crystal  system  method  remark  result
a free-standing (110) film of 8 cation layers cut from monoclinic (P21/c) Hf0.5Zr0.5O2  Hf and Zr in alternate planes, with 1 HF taken up on each face per 38 Å² cell  r²SCAN+rVV10  not checked against measurements; sensitive to the arrangement of H; the k-mesh can miss a band edge  ionisation energy (face with the higher vacuum level) 7.66 eV; ionisation energy (face with the lower vacuum level) 7.58 eV; electron affinity (face with the higher vacuum level) 3.29 eV; electron affinity (face with the lower vacuum level) 3.21 eV; theoretical band gap (counting any surface states) 4.37 eV
freestanding Hf0.5Zr0.5O2 membrane with (-111) faces and 6 cation layers, derived from the monoclinic P21/c polymorph  Hf and Zr in alternate planes, bare, doped with 1 Ta for Hf and 1 N for O per 44 Å² cell, dopants in the second cation layer  r²SCAN+rVV10  not checked against measurements; the k-mesh can miss a band edge  ionisation energy (face near the dopants) 6.91 eV; ionisation energy (far face) 6.83 eV; electron affinity (face near the dopants) 3.01 eV; electron affinity (far face) 2.93 eV; theoretical band gap (counting any surface states) 3.90 eV
free-standing (001) slab of antipolar orthorhombic (Pbca) HfO2 with 6 cation layers  indexed on a 10.0 × 5.2 × 5.0 Å cell, bare, doped with 2 Gd for Hf and 1 O vacancy per 52 Å² cell, dopants in the middle layers  r²SCAN+rVV10  not checked against measurements; the k-mesh can miss a band edge; 4f levels left out  ionisation energy (face with the higher vacuum level) 7.08 eV; ionisation energy (face with the lower vacuum level) 5.93 eV; electron affinity (face with the higher vacuum level) 3.36 eV; electron affinity (face with the lower vacuum level) 2.21 eV; theoretical band gap (counting any surface states) 3.71 eV
vacuum-separated ZrO2 (011) slab containing 10 cation planes and constructed from the non-centrosymmetric orthorhombic structure (space group Pca2_1)  polar axis c, bare  one-shot HSE06 on r²SCAN+rVV10 orbitals and geometries  not checked against measurements; it may have no barrier to the lower form; only metastable; the k-mesh can miss a band edge  ionisation energy (polarization's positive face) 5.08 eV; ionisation energy (polarization's negative face) 7.01 eV; electron affinity (polarization's positive face) 1.34 eV; electron affinity (polarization's negative face) 3.27 eV; theoretical band gap (counting any surface states) 3.73 eV